DFT results

formula; system; functional; remark; Rice-Wang change in the work of separation per solute atom (negative if embrittling) (solute on the Ru fracture surface) [eV]
Sn segregant at the Ti-terminated Ru(0001)/TiN(111) coincidence interface; one solute per 1.01 nm² of interface, lattice-matched at 16:13 surface cells with a 13.9° twist, mismatch strain of 0.3% and 0.3% taken up by TiN; GGA-PBEsol; "the same calculation in r2SCAN missed its lab check; an idealized interface, with no sites tried inside the TiN; the conductor would break within itself first"; -1.67